NbGaO4 in I-4, zinc-on-gallium substitution (Zn_Ga), 1-in-4 replacement / DFT (PBEsol) / cell length a 5.997 angstrom / c 8.474 angstrom / ⟨d⟩ from the doped site to its 4 NNs 1.897 angstrom / volume change per atom 1.736 %
Hf2Sb in I4/mmm, (001) surface, 18.9 Å film / HSEsol / DOS near EF (about ±0.2 eV) 0.895 states/eV per atom
SbBO3, zinc-on-antimony substitution (Zn_Sb) in a sheet, 1-in-6 replacement / DFT (r2SCAN) / M_tot per cell 1 μB / largest single-site spin moment (m_max) 0.160 μB
V2B3 in Cmcm / TM / DOS near EF (about ±0.4 eV) 0.394 states/eV per atom
Co2Ni2Si3Ge5 in Cm, neutral Ge vacancy (next to 2 Co, 2 Ge, 2 Ni and 5 Si), 36-atom cell, from the pure elements / DFT (r2SCAN) / formation energy 1.1 eV
kusachiite (CuBi2O4), lead-on-bismuth substitution (Pb_Bi), 1-in-8 replacement / r²SCAN+rVV10 (remark: not the ground state) / M_tot per cell 3 μB / largest single-site spin moment (m_max) 0.591 μB
InCu2Sc2 in P4/mbm / r²SCAN+SOC / DOS near EF (about ±0.2 eV) 0.708 states/eV per atom
AuPt5V4 in P4/mmm, (110) facet, 7.6 Å thick layer / WC / DOS near EF (about ±0.2 eV) 1.239 states/eV per atom
ZnAgHf in P4/nmm / MS0 (remark: doubtful: it includes the strain energy of another functional's geometry) / heat of formation -0.1 eV/atom
α-B in R-3m, substitutional beryllium dopant (Be_B) (6-fold site), 1-in-48 replacement / TASK / M_tot per cell 0.993 μB / largest single-site spin moment (m_max) 0.325 μB
Ni3Fe2Mn in P4/mmm, (101) facet, 9.5 Å thick layer / SCAN+rVV10 / WF 4.4 eV
Pt3Ir3V2 in P-6m2, neutral iridium antisite on the platinum site (Ir_Pt), 24-atom simulation cell / DFT (PBEsol) / DOS near EF (about ±0.4 eV) 0.805 states/eV per atom
TlMg2 in P-62m, (10-10) facet, 14.1 Å thick layer / DFT-LDA / WF 4.0 eV
SnBa3S4 in Pmm2 / r²SCAN+SOC / calculated maximum gap around the Fermi energy 1.021 eV / calculated E_gap (HOMO-LUMO) 1.021 eV
Hf3RuPd2 in P4/mmm / DFT (PBEsol) (remark: without LO-TO splitting) / highest phonon wavenumber at q = 0 (without LO–TO splitting) 182 cm-1
LaSnSbO6 in P-31m / DFT (r2SCAN) / electron band mass 0.57 m_e
Cd4SSeTe2 in Pmm2, neutral Se-on-Te antisite, 32-atom cell, from the pure elements / PET-OMat-S+D3(BJ) (machine-learned potential) / formation energy -0.4 eV
ScK3Cl6 in R-3 / hybrid DFT (HSE06) / cell length a 7.729 angstrom / c 18.08 angstrom
InZr2N in P63/mmc, carbon-on-nitrogen substitution (C_N), 1-in-8 replacement / DFT (r2SCAN) / DOS near EF (about ±0.4 eV) 0.388 states/eV per atom
ZrScGe4 in Amm2 / DFT-LDA / DOS near EF (about ±0.2 eV) 0.302 states/eV per atom
Cs4Cl3F in Pm-3m / DFT (PBEsol) / maximum phonon frequency at Γ (simulation cell) 122.7 cm-1
In4RbI5, (100)-oriented film, t_film ≈ 11 Å, surface ∥ parent {310}_cubic, outermost In → Li / mTASK / electron affinity 1.1 eV
Fr2NiCl6 in Fm-3m / r²SCAN+rVV10 / electron band mass 1.25 m_e
AlSc2Y3N6 in C2/m / DFT (r2SCAN) (remark: doubtful) / electron band mass 0.27 m_e
Pt3HfMg2 in P-3m1 / rev-vdW-DF2 (remark: doubtful: it includes the strain energy of another functional's geometry) / heat of formation -0.9 eV/atom
ZnPdLaGe2 in I-4m2, (100) facet, 4.2 Å thick layer / DFT (PBEsol) / surface energy σ 1.3 J/m2
CuScO2, (11-20)-oriented film, t ≈ 10 Å, outermost Sc atoms replaced with In / hybrid DFT (HSE06) / calculated Eg^dir 2.101 eV
hcp Sn in P63/mmc, (11-20) facet, 11.8 Å thick layer / DFT (PBEsol) / calculated band gap 0.0 eV; vs expt.: bulk Sn (α, Fd-3m): band gap = 0.0 eV (300 K)
Hf3S2SeTe3 in R3, nanosheet, 1L / r²SCAN+D3(BJ) / electron affinity 4.7 eV
Al4Ga3MgCa2 in P-4m2, neutral magnesium antisite on the calcium site (Mg_Ca), 30 atoms per supercell, pure elements as reference / optB86b-vdW (remark: doubtful: it includes the strain energy of another functional's geometry) / formation energy 1.8 eV
RhTeBr in P3m1, nanosheet, 2 monolayers / r²SCAN+D3(BJ) (remark: doubtful) / vertical distance between the top and bottom atoms 9.233 angstrom
Cu3VSe3S in R3m / DFT (PBEsol) / hole effective mass mh* harmonically averaged over directions 0.528 m_e / ΔH_mix relative to Cu3VSe4 (P-43m) and Cu3VS4 (P-43m) -2.339 meV/atom